First-principles data

Mg6ZnS2Se5 (R3m, No. 160)
functional: DFT-r2SCAN
electron effective mass: 0.22 m₀

RbTlBa2Cl6 (R3)
functional: DFT-r2SCAN
electron effective mass: 1.19 m₀

NaLaOsH6 (F-43m, No. 216)
functional: DFT-PBEsol
electron effective mass: 0.72 m₀

KNa2Au3As2 (R-3m, No. 166)
functional: DFT-r2SCAN
electron effective mass: 0.17 m₀

diarsenic pentasulfide (Fdd2, No. 43)
functional: DFT-HSE06
electron effective mass: 0.93 m₀

CsLiSnBr6 (P312)
functional: rev-vdW-DF2
electron effective mass: 0.75 m₀

MgMn2Se2Te (Imm2, No. 44)
functional: TM
remark: not the ground state
electron effective mass: 2.06 m₀

In6P5Sb (C222, No. 21)
functional: DFT-r2SCAN
electron effective mass: 0.06 m₀

ordered Rb0.8Li0.2I (R-3m, No. 166)
functional: DFT-r2SCAN
electron effective mass: 0.34 m₀

HfZrTiSeS5 (Cm, No. 8)
functional: rVV10
remark: doubtful
electron effective mass: 0.82 m₀

Rb2HfCl2I4 (C2/m, No. 12)
functional: DFT-r2SCAN
remark: doubtful
electron effective mass: 1.50 m₀

CsRbSe (P4/nmm, No. 129)
functional: DFT-r2SCAN
electron effective mass: 0.29 m₀

Cs2RbK3At6 (Cm, No. 8)
functional: DFT-PBEsol
electron effective mass: 0.27 m₀

Sr2AgAuO4 (C2/m, No. 12)
functional: DFT-r2SCAN
electron effective mass: 0.37 m₀

KNa2P (Pmmn, No. 59)
functional: DFT-PBEsol
remark: doubtful: the gap is so narrow that the bands may be inverted
electron effective mass: 0.09 m₀

In6P2As3Sb (Pmm2, No. 25)
functional: mTASK
electron effective mass: 0.05 m₀

BaMgTe2 (Cmcm, No. 63)
functional: DFT-PBEsol
electron effective mass: 0.38 m₀

CuZnScSe3 (Cm, No. 8)
functional: HISS
remark: doubtful
electron effective mass: 0.35 m₀

SrHfNb2O8 (C2/m)
functional: DFT-r2SCAN
electron effective mass: 1.03 m₀

Ba2SrV2O8 (R-3m, No. 166)
functional: DFT-PBEsol
electron effective mass: 1.83 m₀

Sr3AlPO3 (P63/mmc)
functional: DFT-r2SCAN
electron effective mass: 0.24 m₀

Sr3CaN2Br2 (Pm)
functional: DFT-PBEsol
remark: doubtful
electron effective mass: 0.55 m₀

Rb2ZrClI3Br2 (Cm, No. 8)
functional: r²SCAN+rVV10+SOC
remark: doubtful
electron effective mass: 1.39 m₀

Ga3AlBP5 (R3m, No. 160)
functional: DFT-HSE06
electron effective mass: 0.23 m₀